Calculated properties

formula; case; theory; remark; result
antiparallel bilayer of WS2 in AbA BaB stacking; sites lettered from the bottom, anions in capitals; rev-vdW-DF2 in Quantum ESPRESSO on VASP's geometries; not checked against measurements; electrostatic potential of the top vacuum region relative to the bottom one 0.0 mV
bilayer of MoSSe (Se-Mo-S from the bottom) on MoSe2 midway between AbA BcB and AbA CaC stacking; sites lettered from the bottom, anions in capitals, strained to a common lattice; HSE06-D3(BJ) on r2SCAN+rVV10 geometries; not checked against measurements; electrostatic potential of the top vacuum region relative to the bottom one -770.3 mV
an antiparallel bilayer of CdI2-type PbCl2 on InSe in AbbA CbA stacking; sites lettered from the bottom, anions in capitals, strained to a common lattice; HSE06-D3(BJ) on r2SCAN+rVV10 geometries; not checked against measurements; electrostatic potential of the top vacuum region relative to the bottom one 77.5 mV
bilayer of α-In2Se3-type In2S3 (fourfold side down) in AbBcA BaAcB stacking; sites lettered from the bottom, anions in capitals; r2SCAN+rVV10; "not checked against measurements; rough, as the gap is nearly or fully closed; a layer's own planes slip at some shifts, so it may keep its form only by symmetry"; "electrostatic potential of the top vacuum region relative to the bottom one -3176.5 mV; interlayer electron transfer (bottom to top) -2.74 ×10¹² cm⁻²"
bilayer of WSSe (S-W-Se from the bottom) in AbA BaB stacking; sites lettered from the bottom, anions in capitals; optB86b-vdW; not checked against measurements; "electrostatic potential of the top vacuum region relative to the bottom one 1375.8 mV; interlayer shear phonon frequency with the layers treated as rigid 16.3 cm-1; rigid-layer breathing mode frequency 28.1 cm-1"
bilayer of WSSe (Se-W-S from the bottom) on MoSSe (S-Mo-Se from the bottom) in AbA CaC stacking; sites lettered from the bottom, anions in capitals, strained to a common lattice; HSE06-D3(BJ) on r2SCAN+rVV10 geometries; not checked against measurements; electrostatic potential of the top vacuum region relative to the bottom one 94.1 mV
H-type MoS2/WS2 heterobilayer with AbA/CbC stacking (bottom/top); sites lettered from the bottom, anions in capitals, strained to a common lattice; HSE06-D3(BJ) on r2SCAN+rVV10 geometries; not checked against measurements; electrostatic potential of the top vacuum region relative to the bottom one 21.7 mV
an antiparallel bilayer of PtSe2 in AbC AcB stacking; under a vertical pressure of 8 GPa, sites lettered from the bottom, anions in capitals; HSE06-D3(BJ) on r2SCAN+rVV10 geometries; not checked against measurements; electrostatic potential of the top vacuum region relative to the bottom one 172.3 mV
a parallel bilayer of HfS2 on H-MoTe2 midway between AbA BcA and AbA CaB stacking; sites lettered from the bottom, anions in capitals, strained to a common lattice; HSE06-D3(BJ) on r2SCAN+rVV10 geometries; not checked against measurements; electrostatic potential of the top vacuum region relative to the bottom one -34.8 mV
Bi2Se3 (top)/InSe (bottom) bilayer with antiparallel orientation and AbbA AcBaC stacking; sites lettered from the bottom, anions in capitals, strained to a common lattice; optB86b-vdW; not checked against measurements; electrostatic potential of the top vacuum region relative to the bottom one -38.6 mV
3R-stacked bilayer WSe2 (AbA BcB); at +4% biaxial strain, sites lettered from the bottom, anions in capitals; rev-vdW-DF2; not checked against measurements; "electrostatic potential of the top vacuum region relative to the bottom one -68.3 mV; interlayer shear phonon frequency with the layers treated as rigid 15.7 cm-1; rigid-layer breathing mode frequency 26.2 cm-1; VB1–VB2 splitting at K 78 meV; ΔV (electrostatic potential averaged over atomic sites, top layer − bottom layer) -67.6 mV"
an antiparallel bilayer of HfS2 on ZrS2 in AbC AcB stacking; sites lettered from the bottom, anions in capitals, strained to a common lattice; optB86b-vdW; not checked against measurements; "electrostatic potential of the top vacuum region relative to the bottom one 69.2 mV; interlayer shear phonon frequency with the layers treated as rigid 15.4 cm-1; rigid-layer breathing mode frequency 35.7 cm-1"
untwisted (0°) InSe bilayer with AbbA BccB interlayer registry; at -1% biaxial strain, sites lettered from the bottom, anions in capitals; HSE06-D3(BJ) on r2SCAN+rVV10 geometries; not checked against measurements; electrostatic potential of the top vacuum region relative to the bottom one -3.4 mV
antiparallel bilayer ZrSe2 with AbC AcB stacking; at -2% biaxial strain, sites lettered from the bottom, anions in capitals; rev-vdW-DF2; "not checked against measurements; rough, as the gap is nearly or fully closed"; "electrostatic potential of the top vacuum region relative to the bottom one 93.2 mV; interlayer shear phonon frequency with the layers treated as rigid 13.4 cm-1; rigid-layer breathing mode frequency 32.5 cm-1; ΔV (electrostatic potential averaged over atomic sites, top layer − bottom layer) 78.2 mV"
bilayer of H-WSTe (Te-W-S from the bottom) on MoSe2 midway between AbA BaB and AbA CbC stacking; sites lettered from the bottom, anions in capitals, strained to a common lattice; HSE06-D3(BJ) on r2SCAN+rVV10 geometries; not checked against measurements; electrostatic potential of the top vacuum region relative to the bottom one -1403.2 mV
bilayer of α-In2Se3-type Ga2Se3 (fourfold side down) in AbBcA BaAcB stacking; sites lettered from the bottom, anions in capitals; optB86b-vdW; "not checked against measurements; rough, as the gap is nearly or fully closed"; "electrostatic potential of the top vacuum region relative to the bottom one -2007.0 mV; interlayer shear phonon frequency with the layers treated as rigid 12.6 cm-1; rigid-layer breathing mode frequency 22.9 cm-1"
monolayer WSSe (S-W-Se from bottom to top) on monolayer WSe2 with AbA BcB stacking; sites lettered from the bottom, anions in capitals, strained to a common lattice; HSE06-D3(BJ) on r2SCAN+rVV10 geometries; not checked against measurements; electrostatic potential of the top vacuum region relative to the bottom one 639.2 mV
3R-stacked bilayer MoS2 (AbA BcB); at -2% biaxial strain, sites lettered from the bottom, anions in capitals; optB86b-vdW; not checked against measurements; "electrostatic potential of the top vacuum region relative to the bottom one -52.0 mV; interlayer shear phonon frequency with the layers treated as rigid 21.4 cm-1; rigid-layer breathing mode frequency 35.7 cm-1; VB1–VB2 splitting at K 56 meV; ΔV (electrostatic potential averaged over atomic sites, top layer − bottom layer) -49.7 mV"
AbA BcB CaC BcB stacked MoSe2 multilayer (layer number N = 4); sites lettered from the bottom, anions in capitals; HSE06-D3(BJ) on r2SCAN+rVV10 geometries; not checked against measurements; "electrostatic potential of the top vacuum region relative to the bottom one -48.1 mV; vertical 2D polarization (up is positive) -0.426 pC/m"
5-layer stack of H-MoTe2 in AbA BcB CaC AbA BcB stacking; sites lettered from the bottom, anions in capitals; HSE06-D3(BJ) on r2SCAN+rVV10 geometries; not checked against measurements; "electrostatic potential of the top vacuum region relative to the bottom one -212.7 mV; vertical 2D polarization (up is positive) -1.883 pC/m"
parallel bilayer of GaSe-type AlTe on InSe in AbbA AbbA stacking; sites lettered from the bottom, anions in capitals, strained to a common lattice; HSE06-D3(BJ) on r2SCAN+rVV10 geometries; not checked against measurements; electrostatic potential of the top vacuum region relative to the bottom one 41.6 mV
Ab Bc-stacked BN bilayer at 0° twist; at -4% biaxial strain, sites lettered from the bottom, anions in capitals; optB86b-vdW; not checked against measurements; "electrostatic potential of the top vacuum region relative to the bottom one 114.5 mV; interlayer shear phonon frequency with the layers treated as rigid 33.8 cm-1; rigid-layer breathing mode frequency 88.2 cm-1; ΔV (electrostatic potential averaged over atomic sites, top layer − bottom layer) 111.2 mV"
an antiparallel bilayer of PtSe2 on GaSe midway between AbbA BaC and AbbA CbA stacking; sites lettered from the bottom, anions in capitals, strained to a common lattice; rev-vdW-DF2; not checked against measurements; electrostatic potential of the top vacuum region relative to the bottom one -156.9 mV
antiparallel bilayer of boron phosphide on MoS2 in AbA Ac stacking; sites lettered from the bottom, anions in capitals, strained to a common lattice; rev-vdW-DF2; not checked against measurements; electrostatic potential of the top vacuum region relative to the bottom one 175.2 mV
bilayer of α-In2Se3-type Ga2S3 (fourfold side down) in AbBcA CbBaC stacking; sites lettered from the bottom, anions in capitals; rev-vdW-DF2; not checked against measurements; "electrostatic potential of the top vacuum region relative to the bottom one -2777.6 mV; interlayer shear phonon frequency with the layers treated as rigid 15.6 cm-1; rigid-layer breathing mode frequency 28.5 cm-1"
antiparallel bilayer SnSe2 with AbC AcB stacking; sites lettered from the bottom, anions in capitals; r2SCAN+rVV10; not checked against measurements; "electrostatic potential of the top vacuum region relative to the bottom one 16.7 mV; ΔV (electrostatic potential averaged over atomic sites, top layer − bottom layer) 18.9 mV; interlayer electron transfer (bottom to top) -0.43 ×10¹² cm⁻²"
0°-aligned HfS2-on-GaS heterobilayer with AbbA-BcA stacking order; sites lettered from the bottom, anions in capitals, strained to a common lattice; optB86b-vdW; not checked against measurements; "electrostatic potential of the top vacuum region relative to the bottom one -33.0 mV; interlayer shear phonon frequency with the layers treated as rigid 15.9 cm-1; rigid-layer breathing mode frequency 31.8 cm-1"
a parallel bilayer of PtSe2 on HfS2 in AbC CaB stacking; sites lettered from the bottom, anions in capitals, strained to a common lattice; optB86b-vdW; not checked against measurements; electrostatic potential of the top vacuum region relative to the bottom one 102.0 mV
a bilayer of WSSe (S-W-Se from the bottom) on MoSe2 in AbA AcA stacking; sites lettered from the bottom, anions in capitals, strained to a common lattice; optB86b-vdW; not checked against measurements; electrostatic potential of the top vacuum region relative to the bottom one 683.4 mV
two-quintuple-layer α-In2Se3 slab with stacking sequence AbBcA-BaCcB and both tetrahedral sides turned away from the van der Waals gap; under a vertical pressure of 1 GPa, sites lettered from the bottom, anions in capitals; rev-vdW-DF2; "not checked against measurements; a layer's own planes slip at some shifts, so it may keep its form only by symmetry"; "electrostatic potential of the top vacuum region relative to the bottom one 41.7 mV; interlayer shear phonon frequency with the layers treated as rigid 15.6 cm-1; rigid-layer breathing mode frequency 27.0 cm-1; ΔV (electrostatic potential averaged over atomic sites, top layer − bottom layer) 42.2 mV"
antiparallel bilayer of GaS on H-MoTe2 midway between AbA BaaB and AbA CbbC stacking; sites lettered from the bottom, anions in capitals, strained to a common lattice; rev-vdW-DF2; not checked against measurements; electrostatic potential of the top vacuum region relative to the bottom one 6.3 mV
a 4-layer stack of GaSe in AbbA BccB AbbA BccB stacking; sites lettered from the bottom, anions in capitals; HSE06-D3(BJ) on r2SCAN+rVV10 geometries; not checked against measurements; "electrostatic potential of the top vacuum region relative to the bottom one -14.8 mV; vertical 2D polarization (up is positive) -0.131 pC/m"